vdW-DF3-opt1 predicts that GeSe2 [P-3m1] has a computed energy band gap of 0.00 eV. In experiments on GeSe2 (amorphous), the optical gap is 2.2 eV (optical absorption).
r2SCAN+SOC gives orthorhombic Y3Cu4Ge4 [Immm] (remark: doubtful: the average over energy may be far from the value at the Fermi level itself, and can even change the other way) an electronic density of states near the Fermi level (within about 0.4 eV) of 0.218 states/eV per atom.
PBEsol predicts that HfSnO4 [Cmmm] has an arithmetic mean of the Voigt and Reuss shear moduli of 97.05 GPa, an E_Hill of 252.1 GPa, a Poisson's ratio ν_H in the Hill approximation of 0.299, an isotropic aggregate V_P of 6.451 km s⁻¹ and a transverse wave speed c_T in a polycrystalline solid of 3.457 km s⁻¹.
PBEsol+U gives tetragonal LaGd2SnO [P4/mmm] (remark: not the ground state) an electronic density of states near the Fermi level (within about 0.2 eV) of 0.801 states/eV per atom, a spin polarization near the Fermi level of 18.71 % and a maximum site-projected spin moment of 7.031 Bohr magnetons.